First-principles data

- Ni₂PtIrO₈ (space group Cmmm): r2SCAN formation energy -0.84 eV/atom
- NaNbO3 (space group P2/c): r2SCAN formation energy -2.68 eV/atom; vs observed: NaNbO3 (orthorhombic, Pbcm): formation enthalpy -1287 kJ/mol (298 K)
- Cs₂Li₂Ni₃Mn₂O₆(AsO₄)₂ (space group P1̄): r2SCAN+U+rVV10 formation energy -1.76 eV/atom
- Ni2Ga2Ge (space group P-3m1): r2SCAN formation energy -0.30 eV/atom
- SrCaYAgHg₂O₆ (space group P2₁/m): r2SCAN+rVV10 formation energy -2.08 eV/atom
- BaSb₂Te₄ (space group P6₃mc): r2SCAN+rVV10 formation energy -0.60 eV/atom
- Hf₆Sn₂C₅ (space group R3̄m): r2SCAN+rVV10 formation energy -0.93 eV/atom
- ZrTiGe (space group P4/nmm), treated as non-magnetic: r2SCAN formation energy -0.81 eV/atom
- beta-Cu₂V₂O₇ (space group C2/c): r2SCAN+U+rVV10 formation energy -1.76 eV/atom
- Cs3HgCl5 (space group I4/mcm): r2SCAN+rVV10 formation energy -1.87 eV/atom
- NiGe₂ (space group Cmcm): r2SCAN formation energy 0.09 eV/atom
- AgHfF₇ (space group P2₁): r2SCAN+rVV10 formation energy -2.75 eV/atom
- ErAlO₃ (space group Pnma): r2SCAN formation energy -3.69 eV/atom
- NaV₈S₁₀ (space group Pmm2): r2SCAN formation energy -1.28 eV/atom
- SrPb₂Hf₂S₇ (space group Cmc2₁): r2SCANh formation energy -1.54 eV/atom
- Y₂AlSiO₅N (space group C2): r2SCAN formation energy -3.22 eV/atom
- In₂(CN₂)₃ (space group Pnnm): r2SCAN formation energy 0.00 eV/atom
- Tl3Zr6N4 (space group P63/mmc): r2SCAN formation energy -1.21 eV/atom
- Cr2Mo3O12 (space group Pbcn): r2SCAN formation energy -2.16 eV/atom
- ordered Ba₀.₇₅Sr₀.₂₅O₂ (space group Cmmm): r2SCAN+rVV10 formation energy -2.15 eV/atom
- RbAg₂Se₂ (space group Cm): r2SCAN formation energy -0.50 eV/atom
- NaTaSe₂ (space group P6₃/mmc): r2SCAN formation energy -1.08 eV/atom
- CdBe₄Te₅ (space group P4̄m2): r2SCAN+rVV10 formation energy -0.44 eV/atom
- HgCrO4 (space group Pmn21): r2SCAN formation energy -1.31 eV/atom